Calculations on a free-standing (100) film of 6 cation layers cut from polar orthorhombic (Pca21) HfO2 (polar axis c, with 2 NH3 taken up on each face per 25 Å² cell) with r2SCAN+rVV10 (remark: not checked against measurements) yield an energy of the parent bulk crystal relative to the bulk monoclinic (P21/c) phase of 44.8 meV per cation.
With r2SCAN+rVV10, we obtain for a freestanding (011)-oriented ZrO2 thin film 8 cation layers thick, cut from the ferroelectric orthorhombic Pca2_1 phase (polarized along c, with F⁻ adsorbates on the positive surface and fluorine substituted for oxygen on the negative, each at a coverage of 2 per 38 Å²) (remark: not checked against measurements) an energy of the parent bulk crystal relative to the bulk monoclinic (P21/c) phase of 34.8 meV per cation.
With r2SCAN on r2SCAN+rVV10 geometries, we obtain for a vacuum-separated Hf0.5Zr0.5O2 (001) slab containing 6 cation planes and constructed from the tetragonal structure (space group P42/nmc) (top and bottom each with 2 replacement(s) of one O by 2 F per 26 Å² cell, alternating atomic layers of Hf and Zr, (hkl) in the 3.6 × 3.6 × 5.2 Å setting) (remark: not checked against measurements) an energy of the parent bulk crystal relative to the bulk monoclinic (P21/c) phase of 113.7 meV per cation.